Computed values

1. Sr2LaPt(001) (P4/nmm), top layer Sr, then Sr and Pt: r2SCAN E_surf 0.4 J/m2